DFT results

According to LDA, the point defect Sn$_{\mathrm{As}}$ in Ba$_{2}$ScAsO$_{6}$ in Fm$\bar{3}$m, cubic (1 of 4 replaced) (remark: doubtful) has a total spin magnetic moment of the cell of 0.013 Bohr magnetons and a largest local magnetic moment (spin contribution) of 0.001 Bohr magnetons.
According to r²SCAN, the point defect N$_{\mathrm{O}}$ (site 2 of 4) in Cs$_{2}$Li$_{2}$TiO$_{4}$ in P$\bar{1}$, triclinic (1 of 16 replaced) has a total spin magnetic moment of the cell of 1 Bohr magnetons and a largest local magnetic moment (spin contribution) of 0.675 Bohr magnetons.